Calculated properties

* monoclinic ordered Bi2S0.5Se2.5 in C2/m, no. 12, 2D form, 2 layers: PBE+D3(BJ) ionization potential 5.59 eV
* orthorhombic Cd3 S1 Se2 (100) in Imm2, no. 44, 4.3 Å film: PBEsol ionization potential 5.85 eV
* CdS, (110) film, about 10 Å thick: PBE ionization potential 5.93 eV
* rhombohedral Cd1 Pb1 Te2 (11-20) in R-3m, no. 166, 8.8 Å film: PBE ionization potential 4.68 eV
* tetragonal B1 O4 Ta1 (110) in I41/amd, no. 141, 6.6 Å film: PBE ionization potential 8.06 eV
* As1 Be1 Li1, (100) slab, about 9 Å thick (on the ordered crystal's own axes), with Ag for the outermost Li: HSE06@PBE ionization potential 4.83 eV
* 4H-lead iodide, 2D form, 1 layer: r²SCAN+D3(BJ) ionization potential 6.65 eV
* cubic Ag1 Na1 O1 (110) in F-43m, no. 216, 5.9 Å film: PBE ionization potential 3.71 eV
* hexagonal ordered Si0.5Ge0.5 (0001) in P-6m2, no. 187, 12.9 Å film, hydrogen-capped: HSE06@PBE ionization potential 4.64 eV
* rhombohedral As1 Ga1 In1 Sb1 (11-20) in R3m, no. 160, 8.8 Å film: RPBE ionization potential 4.65 eV
* monoclinic ordered Hf0.75Ti0.25S2 in P2/m, no. 10, 2D form, 2 layers: r²SCAN+D3(BJ) ionization potential 6.53 eV
* rhombohedral C1 Hg1 O1 Sn1 (11-20) in R3m, no. 160, 7.2 Å film: r²SCANh ionization potential 5.80 eV
* trigonal PtS2 (platinum disulfide) in P-3m1, no. 164, 2D form, 2 layers: HSE06 ionization potential 6.07 eV
* tetragonal ordered Sn0.5Si0.5O2 (100) in P-421m, no. 113, 6.8 Å film: PBEsol+D3(BJ) ionization potential 7.64 eV
* WMo2S6 in Cm, sheet, 1 layer: HSE06 ionization potential 6.23 eV
* monoclinic SiO2 (silica) in Cc, no. 9, (010) face, 13.1 Å film: LAK ionization potential 6.66 eV [observed: SiO2 (amorphous): ionisation energy 9.4 eV]